First-principles data

DFT (r2SCAN) gives Ni6Pd2Hg2Zn5Al2 (Cmmm) a V/N of 13.3 Å³/atom.
DFT (r2SCAN) gives trigonal Ni<sub>8</sub>Rh<sub>4</sub>SnSb<sub>8</sub>Te<sub>7</sub> (P3m1) (NSP calculation) a formation enthalpy of -0.32 eV atom⁻¹.
hybrid DFT (HSE06) gives BeZn2Si3As6 (C2) a computed direct band gap of 1.75 eV.
DFT (r2SCAN) gives rhombohedral La<sub>2</sub>Co<sub>6</sub>Al<sub>27</sub> (R-3m) a formation enthalpy of -0.36 eV atom⁻¹.
r2SCAN+rVV10 predicts that orthorhombic Sn<sub>2</sub>GeS<sub>3</sub> (Pnma) has a crystallographic density D<sub>x</sub> of 4.79 g/cm³, an energy above the lowest-energy combination of other phases of 13 meV/atom and an energy of cohesion of 3.78 eV atom⁻¹.
DFT (r2SCAN) gives triclinic LuY<sub>2</sub>CuO<sub>6</sub> (P-1) a shear modulus G of 72 GPa and an E of 189 GPa.
DFT (r2SCAN) predicts that Er3As5O12 (P1) has a crystallographic density D<sub>x</sub> of 6.17 g/cm³ and an energy above the lowest-energy combination of other phases of 27 meV/atom.
r2SCAN+U predicts that Cr7IrTa8O32 (P-1) has a shear modulus G of 110 GPa and an E of 276 GPa.